Calculated properties

hydroxylated α-quartz SiO2(0001) (9.7 geminal silanols/nm²), ordered monolayer of the aminosilane C6H17NSi (O-H* + R-SiMe2(NMe2) → O-SiMe2R* + HNMe2, R = ethyl), surface density 2.44 molecules per nm², 2 in each cell | rev-vdW-DF2 (remark: this kind of calculation missed its lab check; such changes were mostly too negative) | change in work function on coating (the step in the vacuum level, with no band bending): -1.01 eV
a-InGaZnO4 cooled at a rate of 270 × 10¹² K/s, O atom (bonded to 1 In, 1 Ga and 1 Zn; 3.56 Å from the defect) at an O vacancy (charge 0; the missing O was bonded to 2 In, 1 Ga and 1 Zn; nearest metals Ga at 1.5 Å, Zn at 2.2 Å, In at 2.3 Å, In at 2.8 Å and Ga at 3.3 Å) | r2SCAN (remark: such values missed their lab check; a learned potential made the glass) | quadrupole coupling C_Q of ¹⁷O: 5.04 MHz | field-gradient asymmetry η: 0.32
clean Si(001)-2×1, band of the antisymmetric deformation of GeH3 bonded to Ge (2 modes per cell) at the reacting site after the step GeH4(g) → GeH3* + H* (at neighbouring atoms of two dimers in one row (bare Si and bare Ge)), 2.4 nm² cell | rev-vdW-DF2 (remark: the product may have lower forms) | harmonic wavenumber (intensity-weighted mean): 844 cm-1
O-deficient, La-doped monoclinic HfO2 (P21/c), 18.8% of cation sites holding La and 4.69% of O sites empty for charge neutrality, fully relaxed, single Hf26La6O61 SQS | HSE06 (remark: not checked against measurements) | shortest edge of the pseudocubic cell: 5.240 Å | middle edge of the pseudocubic cell: 5.271 Å | longest edge of the pseudocubic cell: 5.372 Å
cubic rhodium (Fm-3m), free-standing wire, 0.43 nm across and running along [100],, 4 atoms per period | RPBE on rescaled r2SCAN geometries (remark: this method missed its lab check on elements' work functions) | work function: 3.93 eV
Cl atom loss from gaseous ZnCl(OAc) upon electron attachment, with rearrangement of the Zn(OAc)⁻ fragment | B2GP-PLYP-D3(BJ)//ωB97X-D3(BJ) (remark: not checked against measurements) | thermochemical threshold energy at 0 K: 2.58 eV
alpha-germanium telluride (R3m), lanthanum-for-germanium substitution (La(Ge)), growth conditions chosen to minimise the dopant's formation energy, chemical potentials of -4.73 eV (La) and 0 eV (Ge) referenced to the elements | r2SCAN+rVV10 with HSE06 band edges (remark: not checked against measurements) | formation energy with Fermi level at valence band top (charge +1): 1.29 eV | formation energy with Fermi level in mid gap: 1.65 eV
beta-gallium oxide, O vacancy, 3-coordinated O site shared by two Ga tetrahedra, net charge +2, phonon–carrier scattering omitted, N_defect = 1×10^20 cm^-3 | r2SCAN + T-matrix and Boltzmann transport (remark: this method missed its lab check on dopants that give free carriers; the defect's scattering is probably a little low; the longest shear waves are probably too slow; a lower structure may have been missed; this charge state may not be the stable one) | mean phonon-defect scattering rate (1 THz): 0.64 ns⁻¹
freestanding (110)-oriented tetragonal HfO2 (P42/nmc) thin film with a thickness of 6 cation layers, orientation given for a 3.6 × 3.6 × 5.2 Å bulk cell, each surface carrying 3 adsorbed H2O per 26 Å² | r2SCAN+rVV10 (remark: not checked against measurements; some molecules are loosely bound and turn easily; sensitive to the arrangement of H) | magnitude of the difference between its faces' vacuum levels: 0.01 eV
an extra Ir atom in amorphous ZrB2, relaxed from the largest voids, mean over sites | PBEsol on r2SCAN geometries (remark: the same calculation in r2SCAN missed its lab check; a learned potential made the glass; some hops end in hardly any well; other atoms move most in some hops; single hops understate the barrier to diffusion) | barrier of the easiest single hop: 2.34 eV | solution energy at the easiest hop's saddle (against bulk Ir): 1.58 eV
amorphous InGaZnO_x (In/Ga/Zn molar ratio 5/1/3), O atom (bonded to 4 In at 2.15 to 2.30 Å), pristine, quenched model 1 | LAK on r2SCAN geometries (remark: such values missed their lab check; a learned potential made the glass) | quadrupole coupling C_Q of ¹⁷O: 2.49 MHz
zinc-blende GaAs (F-43m), Be on Ga's site, charge -1, no free-carrier scattering, 1e20 defects/cm³ | HSE06 (partly with r2SCAN force constants) + T-matrix and Boltzmann transport (remark: the same calculation in r2SCAN missed its lab check on dopants that give free carriers; the defect's scattering is probably a little low) | reduction of the lattice thermal conductivity at 300 K: 23 % | added thermal resistivity at 300 K: 6.4 m K/kW
cubic CaPb3 (Pm-3m), r2SCAN-relaxed structure | PBEsol + Boltzmann transport with a constant mean free path (remark: the same calculation in r2SCAN missed its lab check; the lattice has imaginary phonons at 295 K in one or more functionals) | ordinary weak-field Hall coefficient at 295 K (negative if electron-like): -22.3 ×10⁻¹⁰ m³/C
SiO(OH)⁺ + OH dissociation channel of isolated SiO(OH)2⁺ | ωB97M-V//ωB97X-D3(BJ) (remark: not checked against measurements) | dissociation energy at 0 K: 4.15 eV
hydrogen-passivated (2×1) reconstruction of the germanium (001) surface, outside the reaction site, reaction SiH2I2(g) → SiH2I* + I* (dissociative adsorption) at the two atoms of one dimer (bare Ge and bare Ge), 2.56 nm² surface cell | r2SCAN+rVV10 (remark: this method missed its lab check on barriers) | activation barrier (from the adsorbed state): 0.13 eV | transition-state energy (relative to the separated reactants): -0.53 eV | reverse barrier: 1.63 eV | overall barrier (largest rise from any state to a later one): 0.13 eV
β-silicon nitride, iron-for-silicon substitution (Fe(Si)), μ_tot(q = -1) = 5 μB, μ_tot(q = -2) = 4 μB | HSE06 (remark: such values missed their lab check) | emission width at 0 K (electron capture at charge -1): 0.56 eV | emission width at 0 K (hole capture at charge -2): 0.57 eV